Computed values

1. GeNi2O4 (Fd-3m), uniaxial strain ∥ [110]: +3%: LDA+U largest local spin magnetic moment μ_spin 1.763 μB; vs experiment: unstrained GeNi2O4 (spinel, Fd-3m): ordered moment 2.2 μB (for Ni, neutron diffraction)